{"compound": "BeWO₄N₂", "space_group": "No. 186", "method": "r2SCAN+rVV10", "hole self-trapping energy [eV]": 0.30, "depth of the self-trapped hole's level [eV]": 0.75}
{"compound": "thallium hexafluoroantimonate (TlSbF₆)", "space_group": "No. 148", "method": "r2SCAN meta-GGA", "hole self-trapping energy [eV]": 1.25, "depth of the self-trapped hole's level [eV]": 2.96, "hole hopping barrier [eV]": 0.41}